DFT results

ordered Sn0.5Ge0.5Se [R3m, No. 160] was studied in the study of doping limits (r2SCAN+rVV10, against HSE06's band edges), where its p-type dopability limit above the valence band edge equals -0.55 eV and its n-type pinning energy below the CBM equals 0.44 eV.

CsRu3O6 [P21/m, No. 11] was studied in r2SCAN+U, where its formation energy equals -1.13 eV atom⁻¹.

Within HSE06, CsNd2CuSe3S [Cmcm, No. 63] (remark: 4f levels left out) is found to have a computed E_g^dir of 1.80 eV.

Within r2SCAN+rVV10, Ca3CuAsSe2 [P63/mmc, No. 194] is found to have a formation energy of -1.74 eV atom⁻¹.

Ba3Sc2O5F2 [I4/mmm, No. 139] was studied in HSE06, of the electrons alone, at long wavelengths, where its optical refractive index equals 1.850 and its birefringence magnitude equals 0.078.

Within r²SCAN, LiSrCaMg2ScN4 [P21/m, No. 11] is found to have a ρ_calc of 3.47 g cm⁻³, an energy above the convex hull of competing phases of 203 meV per atom and a cohesive energy of 4.11 eV atom⁻¹.

Within r2SCAN+rVV10, Al2SnS4 [P43212, No. 96] is found to have a ρ_calc of 3.09 g cm⁻³ and a cohesive energy of 4.33 eV atom⁻¹.

CuAlSi2TeS5 [P2] was studied in r²SCAN, where its V/N equals 21.4 Å³/atom.

Within an estimate of Ce³⁺'s light (r2SCAN+U ΔSCF and a learned potential's force constants, scaled to measurement), Cs2NaGdHF5 [I4mm, No. 107] is found to have an estimated Ce³⁺ 5d→4f emission energy of 3.11 eV.

Within r²SCAN, the (010) surface of LiTi2N3 [Fddd] is found to have an ionization potential of 4.60 eV.

Within r²SCAN, MnCu3As2 [P4/nmm, No. 129] is found to have a formation energy of -0.12 eV atom⁻¹.

Within the study of doping limits (r2SCAN+rVV10, against HSE06's band edges), ordered In0.25Ga0.75Se0.25S0.75 [P63/mmc, No. 194] is found to have a p-type dopability limit above the valence band edge of -0.14 eV, an n-type pinning energy below the CBM of 0.10 eV and a larger of the doping-limit offsets E_C − E_lim(n) and E_lim(p) − E_V of 0.10 eV.

Within r²SCAN, CuAl3PN5 [P-421m, No. 113] is found to have a high-frequency dielectric constant ε_∞ (r2SCAN) of 4.93.

A (100) slab of SrSiN2 [P21/c, No. 14] was studied in band alignment in G0W0 (on r2SCAN's bands), where its IP (G0W0, most stable surface) equals 3.33 eV and its EA (G0W0) equals -1.25 eV.

MoB2O6 [P2/c, No. 13] was studied in r2SCAN+U+rVV10, where its magnetic moment equals 0.00 μ_B/atom.

Within r²SCAN, Ti2WN4 [Cmmm] is found to have a computed energy gap of 0.00 eV.